{"compound": "Rb2Tl2CdF6", "space_group": "C2/m", "method": "DFT (r2SCAN)", "electron mass 13° off the ab-plane normal [m_0]": 0.44, "electron effective mass along [010] [m_0]": 0.59, "electron effective mass me* at 13° from a [m_0]": 0.67}
{"compound": "C8H5NO6", "space_group": "C2/c", "method": "r2SCAN+rVV10", "effective electron mass at 12° to the a* axis [m_0]": 11, "electron effective mass at 12° from the c axis [m_0]": 18}
{"compound": "NaSrAs", "space_group": "Pnma", "method": "r2SCAN+rVV10", "effective mass of electrons along the crystallographic c axis [m_0]": 0.17, "electron effective mass along [010] [m_0]": 0.19, "effective electron mass in the a direction [m_0]": 0.20}
{"compound": "RbTmMgTe3", "space_group": "Cmcm", "method": "r2SCAN+rVV10", "effective electron mass in the a direction [m_0]": 0.21, "effective mass of electrons along the crystallographic c axis [m_0]": 1.1, "electron effective mass along [010] [m_0]": 1.2}
{"compound": "BaZnSbF7", "space_group": "P21/c", "method": "DFT (r2SCAN)", "electron effective mass me* at 7° from a [m_0]": 2.1, "electron effective mass along [010] [m_0]": 9.7, "electron mass 7° off the ab-plane normal [m_0]": 19}
{"compound": "LaCuS2", "space_group": "P21/c", "method": "DFT (r2SCAN)", "electron effective mass along [010] [m_0]": 0.50, "electron mass 26° off the ab-plane normal [m_0]": 0.60, "electron effective mass me* at 26° from a [m_0]": 1.8}
{"compound": "Rb2Cd2O3", "space_group": "P21/c", "method": "DFT (r2SCAN)", "electron mass 3° off the ab-plane normal [m_0]": 0.26, "effective mass of electrons in the plane perpendicular to that direction [m_0]": 0.22}
{"compound": "K2MgBeAs2", "space_group": "Ibam", "method": "DFT (r2SCAN)", "effective electron mass in the a direction [m_0]": 0.20, "effective mass of electrons along the crystallographic c axis [m_0]": 0.21, "electron effective mass along [010] [m_0]": 0.24}